Calculated properties

Compound; Space group; Case; Method; Remark; E_surf [J/m2]
CaIn2P2; P63/mmc; (21-30) surface; DFT (r2SCAN); -; 0.84
AlTi2O5; Cmcm; (100)-oriented surface; DFT (r2SCAN); -; 1.07
Ba3IrN3; P63/m; (20-21) surface; r2SCAN+rVV10; -; 0.74
α-CdSO4; Pmn21; (100) surface; r2SCAN+rVV10; -; 0.64
GaSbTe; Pnma; (201) surface; r2SCAN+rVV10; may be polar; 0.53
ordered Mg0.5Zn0.5S; Pna2_1; (110)-oriented surface; r2SCAN+rVV10; -; 0.66
perovskite SrIrO3; Pnma; (101)-oriented surface; DFT (r2SCAN); -; 1.30
RbNbTeO6; Imma; (121) surface; DFT (r2SCAN); may be polar; 1.01